Simulation summary

CsTaMoO6 (Imma, No. 74) was studied in r2SCAN meta-GGA, where its shortest Mo–O bond length equals 1.90 Å, its shortest Ta–O bond length equals 1.96 Å and its shortest Cs–O bond length equals 3.21 Å. Within r2SCAN+rVV10, RbTlSnCl4 (I4mm) is found to have a shortest Sn–Cl bond length of 2.66 Å, a shortest Tl–Cl bond length of 2.87 Å and a shortest Rb–Cl bond length of 3.17 Å. Within r2SCAN meta-GGA, CoV4S8 (P63/mmc) is found to have a shortest V–S bond length of 2.33 Å and a shortest Co–S bond length of 2.38 Å. Within r2SCAN+rVV10, C24H22N2O22V2 (P-1) is found to have a shortest H–O bond length of 0.97 Å, a shortest H–C bond length of 1.08 Å, a shortest C–O bond length of 1.23 Å, a shortest N–C bond length of 1.33 Å, a NN C–C separation of 1.39 Å and a shortest V–O bond length of 2.02 Å. Ca6Ag2P (P21/c, No. 14) was studied in r2SCAN meta-GGA, where its shortest Ca–P bond length equals 2.78 Å and its shortest Ca–Ag bond length equals 3.10 Å. ScUZr2N4 (P2/m) was studied in r2SCAN meta-GGA, where its shortest Sc–N bond length equals 2.28 Å, its shortest Zr–N bond length equals 2.29 Å and its shortest U–N bond length equals 2.32 Å. Y2PtAl6Si4 (R-3m, No. 166) was studied in r2SCAN meta-GGA, where its shortest Al–Si bond length equals 2.49 Å, its shortest Pt–Al bond length equals 2.52 Å and its shortest Y–Si bond length equals 2.94 Å. Within r2SCAN meta-GGA, Ce2PdGa12 (P4/nbm, No. 125) is found to have a NN Ga–Ga separation of 2.45 Å, a shortest Pd–Ga bond length of 2.55 Å and a shortest Ce–Ga bond length of 3.20 Å. FrTlAs (P-1, No. 2) was studied in r2SCAN+rVV10, where its NN As–As separation equals 2.46 Å, its shortest Tl–As bond length equals 2.94 Å and its shortest Fr–As bond length equals 3.59 Å. La8Mg2Zn (C2/m, No. 12) was studied in r2SCAN meta-GGA, where its shortest La–Mg bond length equals 3.31 Å and its shortest La–Zn bond length equals 3.31 Å. Pd8Al2Sn (C2/m, No. 12) was studied in r2SCAN meta-GGA, where its shortest Pd–Al bond length equals 2.49 Å and its shortest Pd–Sn bond length equals 2.62 Å. LuYS3 (Cmcm, No. 63) was studied in r2SCAN meta-GGA, where its shortest Lu–S bond length equals 2.62 Å and its shortest Y–S bond length equals 2.70 Å. Within r2SCAN meta-GGA, K2RuOs3O12 (C2) is found to have a shortest Os–O bond length of 1.86 Å, a shortest Ru–O bond length of 1.90 Å and a shortest K–O bond length of 2.84 Å. Within r2SCAN+rVV10, KPaAs2 (R-3m, No. 166) is found to have a shortest Pa–As bond length of 2.85 Å and a shortest K–As bond length of 3.38 Å. Within r2SCAN meta-GGA, Ba6PtCu (P-31c, No. 163) is found to have a shortest Ba–Pt bond length of 3.15 Å and a shortest Ba–Cu bond length of 3.28 Å. SrMnSbO6 (P312, No. 149) was studied in r2SCAN+U, where its shortest Mn–O bond length equals 1.89 Å, its shortest Sb–O bond length equals 1.98 Å and its shortest Sr–O bond length equals 2.53 Å.